Crystal, Symmetry, System, Method, Remark, Substitution energy [eV]
magnetite (ferroferric oxide), Fd-3m, "substitutional Zr on the Fe site (Zr_Fe) (4-fold site), 1 in every 12 substituted", HSE, doubtful: it includes the strain energy of another functional's geometry, -4.76
epsilon-indium monoselenide, P-6m2, "substitutional Mn on the In site (Mn_In) (site 1 of 2), 1 in every 16 substituted", GAM, doubtful: it includes the strain energy of another functional's geometry, 0.43